Simulation summary

NiAl (Pm-3m), Cu randomly substituted for Ni, c = 25.0/100 per lattice site, or 50% relative to Ni sites only; DFT (PBEsol); d_min(Cu–Cu) 2.81 angstrom; smallest separation between any copper atom and its nearest nickel neighbour 2.81 angstrom; smallest separation between any copper atom and its nearest aluminum neighbour 2.47 angstrom; d_min(Ni–Ni) 2.86 angstrom; smallest separation between any nickel atom and its nearest aluminum neighbour 2.43 angstrom; d_min(Al–Al) 2.73 angstrom